Computed values

| formula | space group | system | method | energy of formation [eV] |
|---|---|---|---|---|
| ordered PtGe0.5Si0.5 | Pmc21 | neutral native germanium interstitial, relative to the pure elements, supercell of 32 atoms | DFT-r2SCAN | 4.1 |